Calculated properties

According to DFT (r2SCAN), Mo at the Rh(111)/β-Si3N4(0001) coincidence interface (solute coverage 1 atom per 1.56 nm², 25:3 coincidence cell, 30° rotation, Si3N4 strained 2% and 2%) (remark: not checked against measurements; an idealized interface, with no sites tried inside the Si3N4; the host has moments that may be an artifact) has an E_seg^FS, solute from a bulk substitutional site in Rh to the Rh fracture surface (negative = binding) of -0.40 eV.
According to DFT (r2SCAN), Sc-doped Σ11 (113)[1-10] symmetric tilt grain boundary in fcc Rh (Γ = 1/0.84 atoms/nm²) (remark: not checked against measurements) has a surface segregation energy from a substitutional site in bulk Rh, solute at its most stable site on either fracture surface (negative if bound) of -0.56 eV.
According to DFT (r2SCAN), interfacial Co in the Rh(111)/Ti-TiN(111) coincidence interface (Ti-terminated TiN) (solute coverage 1 atom per 1.00 nm², 16:13 coincidence cell, 13.9° rotation, TiN strained -0.4% and -0.4%) (remark: not checked against measurements; an idealized interface, with no sites tried inside the TiN; the conductor would break within itself first) has a free-surface segregation energy, solute on the TiN fracture surface, referenced to a substitutional site in bulk rhodium (negative if bound) of 0.53 eV.
According to DFT (r2SCAN), Mn at the Rh(111)/α-quartz SiO2(0001) coincidence interface with O-terminated SiO2 (solute coverage 1 atom per 0.81 nm², 13:4 coincidence cell, 13.9° rotation, SiO2 strained -1.5% and -1.5%) (remark: not checked against measurements; an idealized interface, with no sites tried inside the SiO2; the host has moments that may be an artifact; the fracture surfaces are metastable; the bare oxygen-rich face may have a lower form) has an E_seg^FS, solute from a bulk substitutional site in Rh to the Rh fracture surface (negative = binding) of -0.86 eV.
According to DFT (r2SCAN), interfacial Co in the Rh(111)/Ta-TaN(0001) coincidence interface (Ta-terminated TaN, WC structure type) (solute coverage 1 atom per 1.00 nm², 16:13 coincidence cell, 13.9° rotation, TaN strained 1.5% and 1.5%) (remark: not checked against measurements; an idealized interface, with no sites tried inside the TaN; the host has moments that may be an artifact; the conductor would break within itself first) has an E_seg^FS, solute from a bulk substitutional site in Rh to the Rh fracture surface (negative = binding) of -0.24 eV.